Computed values

Calculations on an O atom (bonded to 1 In and 2 Ga; 2.48 Å from the defect) at an O vacancy holding one H (charge -1; as H on metal; the missing O was bonded to 1 In and 2 Ga; nearest metals Ga at 1.4 Å, Ga at 1.6 Å, In at 2.4 Å, Ga at 2.9 Å and Ga at 3.4 Å) in amorphous indium gallium oxide with an atomic In:Ga ratio of 1:5 with DFT-r2SCAN (remark: not checked against measurements; a learned potential made the glass; metals trap two of the electrons, and in HSE06 such forms are almost never as stable as charge +1; without the cell's charged background, about 0.2 eV higher per unit of positive charge; with the core hole its sign may differ) yield an initial-state O 1s binding-energy shift (relative to its element's mean in the defect-free film) of -0.67 eV and an initial-state O 1s binding-energy shift (relative to the same atom without the defect) of -0.21 eV.
With RPBE + harmonic transition-state theory on rescaled r²SCAN geometries and vibrations, we obtain for migration of the O interstitial in trigonal divanadium nitride [P-31m] (1 bar O<sub>2</sub> atmosphere, fastest transport direction, lying in the (001) plane, ideal dilute solution assumed, compound formation excluded) (remark: not checked against measurements; one saddle of the network is mostly a move of host atoms, with an assumed prefactor; beyond the dilute limit, so only a formal value) a log10 of the permeability in atoms/(m s) (100 °C) of 19.4, a log10 of the permeability in atoms/(m s) (400 °C) of 18.4 and a log10 of the permeability in atoms/(m s) (800 °C) of 18.0.
Calculations on Mo((CH3)3CN)2(N(CH3)2)2 adsorbed on Mo(321) precovered with 16.2 B per nm² (in-plane cell area 1.67 nm²) with RPBE//rev-vdW-DF2 (remark: the same calculation in rev-vdW-DF2 missed its lab check on clean surfaces; an adsorbed state may be short-lived) yield an adsorption energy (negative if bound) of -0.66 eV.
Calculations on the ligand transfer F* + Al(CH3)3 → CH3* + AlF(CH3)2, which hands CH3 to a top Al atom (originally bonded to 3 O and 3 F; already with 1 CH3 in place of as many F) on fluorinated α-Al<sub>2</sub>O<sub>3</sub>(0001) with 15.3×10¹⁴ F/cm² (surface area of 1.37 nm² per cell) with RPBE//r²SCAN+rVV10 (remark: r2SCAN+rVV10 missed its lab check on barriers; a surface atom is also pulled from its site; other bonds change too; the product has a lower form) yield an overall barrier (largest rise from any state to a later one, desorption included) of 2.57 eV.
Calculations on Si• with Ge, O and Si back bonds near the interface of HfO<sub>2</sub>/SiO<sub>2</sub> on Si<sub>0.5</sub>Ge<sub>0.5</sub>(001) coherently strained to Si (0.4 Å into the Si0.5Ge0.5 from interface 4, the lower (001) face of Si0.5Ge0.5 against SiO2, total charge 0, reaction: among the atoms of Si• + HF, a step that breaks Hf-F and forms Si-F) with DFT-r2SCAN (remark: one path at one site in one model; the reactants have a lower arrangement; the products have a lower arrangement; not checked against measurements) yield a reaction energy (final less initial state) of 0.83 eV.
With r²SCAN+rVV10, we obtain for antipolar orthorhombic (Pbca) HfO2 with Sn on 6.25% of the cation sites (clamped to the polar phase's (111) plane at 0% biaxial strain, in its own lowest orientation, one quasi-random Hf30Sn2O64 cell) a mean Bader charge of Sn of 2.60 e, a mean Bader charge of Hf of 2.73 e and a mean Bader charge of O of -1.36 e.
Calculations on the band of the O-H stretch of weakly hydrogen-bonded OH bonded to two Hf (the higher in wavenumber of 2 such; one mode per cell) at the reacting site before the step O-HfCl3* + H2O → O-HfCl2(OH)* + HCl (earlier: HfCl4 binds at O-H and loses Cl as HCl) on amorphous HfO<sub>2</sub> surface with 6.7 OH groups per nm² (in-plane cell area of 1.2 nm²) with DFT-PBEsol (remark: one small patch, and a learned potential made the glass) yield a mean length of the stretching bonds of 0.976 Å.
Calculations on amorphous SiBCN with 8% H and one added Ru atom (charge state 0, ground-state site in each structural model, averaged over models) with HSE06 on r²SCAN geometries (remark: not checked against measurements; the glass is a bond-switching model; the guest binds to a flaw of the glass in some cells; the glass settled further in some cells) yield a solution energy (against a free Ru atom) of -4.35 eV.
With r²SCAN ΔSCF on HSE06 geometries, we obtain for an O atom (bonded to 3 Hf at 2.03 to 2.16 Å; 4.6 Å from the defect's centre; 4.4 Å into the amorphous HfO2 from the interface) at a Si dangling bond (backed by three Si) with added O (charge -1; 0.1 Å into the amorphous HfO2 from the interface) in a stack of HfO2 on Si(001) (remark: atoms' shifts narrowly missed their lab check; one small model of the interface) a core-level O 1s binding-energy shift (relative to the same atom without the defect) of -0.47 eV.
With DD-PBE0 on HSE06 geometries, we obtain for a Co-on-Si substitution (Co<sub>Si</sub>) in zinc-blende Si<sub>0.5</sub>Ge<sub>0.5</sub> (an ordered alloy, charge -1, spin 1, about Cs symmetry, nucleus: Si with 4 Ge at 2.39 to 2.41 Å, 3.93 Å from the atom with the most spin, mean of 4 alike) a net spin on the atom (in its Voronoi cell) of 0.023 electrons.
With r²SCAN+rVV10, we obtain for the reaction 1/2 H2(g) → H(surface) on bare Ag(111) following hydrogen adsorption, 27.8 × 10¹⁴ cm⁻² H added (surface area of 0.86 nm² per cell) (remark: this method missed its lab check; a rebuilt layer, which a real surface needn't reach) a mean reaction energy (from zero up to this coverage) of 0.33 eV and a mean reaction energy (from 20.9 per nm² up to this coverage) of 0.48 eV.
With ωB97M-V/SMD//B3LYP-D4, we obtain for the aqueous cleavage of the Ge-Ge bond of GeH(GeH3)(OH)-GeH3 (a cluster model of germanium) by HF2⁻ with NH4⁺ (3 further explicit waters, etchant at 1 mol/L, its parts already together, direct path with no adduct) (remark: this method missed its lab check) an electronic energy of the reactant complex relative to the separated reactants of -36.6 kJ/mol, an electronic energy of the transition state relative to the separated reactants (Ge-F forms, Ge-Ge breaks and H transfer) of 82.2 kJ/mol and an electronic energy of the product complex relative to the separated reactants of -56.4 kJ/mol.
With r²SCAN+rVV10, we obtain for the reaction Si-O + HCl → Si-Cl + H-O of one molecule with one Si-O bond in MgSiO<sub>3</sub> glass (after reaction, 1.62 Å bond chosen as representative, attacked SiO_4 site, leaving O bound to 1 Si and 2 Mg at 97° and 129° to the reacting bond) (remark: a learned potential made the glass; other bonds change too; the molecule splits at another bond first) a distance from the attacked Si to the leaving O of 2.75 Å, a distance from the attacked Si to the molecule's Cl of 2.48 Å, a distance from the molecule's Cl to the transferred H of 2.12 Å and a distance from the leaving O to the transferred H of 0.98 Å.
Calculations on HF-induced splitting of SiF<sub>3</sub>-OSi(OH)<sub>3</sub> (SiO<sub>2</sub> model cluster) at its Si–O bond under aqueous conditions (1 extra explicit water, etchant concentration 1 mol dm⁻³, secondary associative pathway (the lowest path found is another)) with ωB97M-V/SMD//B3LYP-D4 (remark: this method missed its lab check; a structure keeps a stray imaginary mode) yield a Gibbs energy barrier at 25 °C (largest rise from the reactants or any minimum reached first) of 43.9 kJ/mol.
Calculations on an N atom (bonded to 2 C and Hf, and to Ni of the surface) of intact adsorbed Hf(NEtMe)4 on bare NiSi(010), in the setting Pnma, whose b is the shortest axis (coverage 0.44 per nm²) with r²SCAN+rVV10 (remark: the thin slab distorts; the surface is metastable, as it has a lower form) yield a shortest bond length N-C of 1.48 Å, a longest bond length N-C of 1.49 Å, a bond length N-Hf of 2.14 Å, a bond length N-Ni (to the surface) of 2.06 Å and a height above the adsorbate-free surface's top heavy atom of 2.5 Å.
Calculations on an In atom (neighbours O at 2.06, 2.14, 2.17, 2.25, 2.27 and 2.37 Å; nearest metal Zn at 2.96 Å; 5.86 Å from the defect) at an O vacancy holding one H (charge 0; as H on metal; the missing O was bonded to 3 Ga; nearest metals Ga at 1.7 Å, Ga at 1.9 Å, Ga at 2.2 Å, Ga at 3.0 Å and Zn at 3.4 Å) in amorphous InGaZnO4 (cooled at 3 K/ps) with DFT-r2SCAN (remark: a learned potential made the glass; this form is never the stable one in HSE06) yield a net s spin on the atom (in its PAW sphere) of 0.002 electrons, a net p spin on the atom (in its PAW sphere) of 0.002 electrons and a net d spin on the atom (in its PAW sphere) of 0.001 electrons.
With r²SCAN+rVV10, we obtain for octafluorocyclobutane adsorbed on Ge(100)-(2×1), with one OH and one H on each dimer, and every OH on the same side of the row (molecularly adsorbed at 0.78 per nm²) a deformation energy of the surface of 0.05 eV, a deformation energy of the adsorbate of 0.03 eV, an interaction energy of the deformed adsorbate and surface of -0.54 eV and a nonlocal dispersion term of the adsorption energy of -0.31 eV.
Calculations on the protolytic ligand exchange Nb(N(CH<sub>3</sub>)<sub>2</sub>)5 + N<sub>2</sub>H<sub>4</sub> → Nb(N(CH<sub>3</sub>)<sub>2</sub>)4(NH<sub>2</sub>NH) + HN(CH<sub>3</sub>)<sub>2</sub> in the gas phase with transition-state theory with Eckart tunneling on ωB97M-V//ωB97X-D3(BJ) (remark: this method missed its lab check on rates) yield a log10 of the reaction probability per collision (100 °C, high-pressure limit) of -10.8, a log10 of the reaction probability per collision (200 °C, high-pressure limit) of -10.0, a log10 of the reaction probability per collision (300 °C, high-pressure limit) of -9.4 and a log10 of the reaction probability per collision (400 °C, high-pressure limit) of -8.9.
Calculations on HBr-induced splitting of Al(OH)<sub>2</sub>(H<sub>2</sub>O)-NH<sub>2</sub> (AlN model cluster) at its Al–N bond under aqueous conditions (3 additional explicit water molecules, 1 M preassociated etchant, incoming ligand binds to the metal first) with LC-ωPBE-D3(BJ)/SMD//B3LYP-D4 (remark: this method missed its lab check; the metal has fewer neighbors than in many solids, so may react far more easily than its film; the metal may hold too few waters; ωB97M-V's barriers on metals are below measured ones) yield a Gibbs energy barrier at 25 °C (largest rise from the reactants or any minimum reached first) of 55.4 kJ/mol and a log10 of the Eyring rate per bond in s⁻¹ (25 °C, 1 mol/L of preassociated etchant) of 3.1.
With TASK, we obtain for interstitial O near the interface of orthorhombic Hf0.5Zr0.5O2(100) on amorphous Al2O3 (2.4 Å into the amorphous Al2O3 from interface 1, bonded to 4 Al at charge 0, bonded to 3 Al at charge -2) (remark: one site in one model; not converged with the cell's size; the same calculation in HSE06 missed its lab check) an effective correlation energy U (charge -1) of -0.41 eV.
With DFT-r2SCAN, we obtain for Li diffusing by the vacancy mechanism in hexagonal Ti<sub>2</sub>AlC [P6<sub>3</sub>/mmc] (Al-site substitutional–vacancy pair, vacancy also on the Al site) (remark: this method missed its lab check; a structure wasn't relaxed in its final electronic state; diffusion in real samples may be far faster) an activation energy of diffusion with equilibrium vacancies (against bulk Al) of 3.85 eV.
Calculations on the ligand transfer F* + Sn(acac)2 → acac* + SnF(acac), which hands acac to the added Al atom (originally bonded to 5 F) on α-AlF<sub>3</sub>(01-12) carrying one AlF<sub>3</sub> adspecies (surface area of 1.92 nm² per cell) with HSE06-D3(BJ)//r²SCAN+rVV10 (remark: not checked against measurements) yield an energy of the most strongly bound state found (relative to the separated reactants) of -2.94 eV.
Calculations on oxygen vacancy in amorphous In–Ga–Zn–O (In:Ga:Zn = 2:1:3) (E<sub>F</sub> − E<sub>CBM</sub> = 0, Δμ = 0 with respect to ½O<sub>2</sub>) with HISS (remark: a learned potential made the glass; not checked against measurements) yield a standard deviation over sites of the formation energy (charge +2) of 0.81 eV.
Calculations on HfO<sub>2</sub> + 12.5 at.% Eu (cation basis), orthorhombic Pbca, antipolar, with 3.12% of O sites empty to balance the dopant charge (relaxed lattice parameters and positions (zero stress), one Hf<sub>28</sub>Eu<sub>4</sub>O<sub>62</sub> SQS, no configurational averaging) with DFT-PBEsol (remark: not checked against measurements) yield an energy relative to the polar Pca21 phase of -1.9 meV per formula unit.